First-principles data

Crystal; Symmetry; System; Functional; Remark; Conduction band minimum below the vacuum level [eV]; measured
ordered Mg0.25Cd0.25Zn0.5S; Cm; (010) facet, 7.8 Å thick; HSE; -; 3.27; -
ordered Ga0.75Al0.25As; Cm; (010) facet, 9.9 Å thick; r²SCAN; -; 3.83; -
barium carbonate (BaCO3); R3m; (11-20) facet, 8.1 Å thick; HSE06@PBE; -; 1.00; -
AlN; F-43m; (110) surface, 9.3 Å film; SCAN; -; 2.89; AlN (phase not stated): electron affinity = 1.9 eV (clean surface, approximate)
ordered Mg0.5Zn0.5O; P-6m2; (11-20) facet, 7.0 Å thick; r²SCAN; -; 3.12; -
cuprite (copper(I) oxide); -; (111) facet, 7.3 Å thick; LDA; -; 4.21; Cu2O (cuprite, Pn-3m): electron affinity = 3.1 eV (300 K, approximate value)
ordered In0.5Ga0.5P; P3m1; (11-20) facet, 4.0 Å thick; GGA-PBE; -; 3.73; -
magnesium metasilicate (MgSiO3); C2/m; (100) facet, 12.3 Å thick; vdW-DF; -; 3.09; -
Cd3Se2S; Imm2; (100) facet, 4.3 Å thick; GGA-PBE; -; 3.90; -
4H-tin(IV) sulfide; -; freestanding sheet, 4 ML; r²SCAN+D3(BJ); -; 5.36; SnS2 (P-3m1): electron affinity = 4.16 eV (single crystal, 300 K, slight surface contamination, possible band bending, XPS and IPES)
B2NP; R3m; (11-20) facet, 7.3 Å thick; GGA-PBE; -; 4.83; -
ordered Sn0.5Ge0.5S0.5Se0.5; R3m; (11-20) facet, 6.0 Å thick; r²SCAN+rVV10; -; 4.17; -
Bi3SbS2Te4; Cm; freestanding sheet, 2 ML; PBEsol+D3(BJ); doubtful; 4.24; -
stannous oxide (SnO); Pmn21; freestanding sheet, 3 ML; rev-vdW-DF2; -; 3.36; SnO (P4/nmm): electron affinity = 3.8 eV (printed film about 4 nm thick, UPS)
Li2Te; -; (111) film, about 11 Å thick, with Cu for the outermost Li; SCAN; -; 4.02; -
aluminium phosphate (AlPO4); P21; (001) facet, 4.5 Å thick; LDA; -; 3.02; -